With PBE, we obtain for the (11-20) surface of PtSb2 (platinum diantimonide) (P-3m1) (9.8 Å film) a density of states within about 0.2 eV of the Fermi level of 0.599 states/eV per atom.

Calculations on Pb6Se2STe3 (Cm) with LDA (remark: doubtful: it includes the strain energy of another functional's geometry) yield an energy of mixing from Pb2SeTe and Pb2STe in the Cm structure of -1.705 meV/atom.